We ran r2SCAN+rVV10 on RbAuBr2Cl2 (space group C2/c, #15) (at 300 K) and found that its κph is 0.42 W/m-K, its lattice thermal conductivity κl in the absence of isotopic disorder is 0.42 W/m-K, its lattice thermal conductivity at a grain size of 100 nm is 0.38 W/m-K, its lattice contribution to the thermal diffusivity is 0.32 mm²/s, its heat capacity at constant volume (Cv) is 1.33 MJ/(m³ K) and its heat-capacity-weighted anharmonic linewidth-to-frequency ratio in percent is 7.2.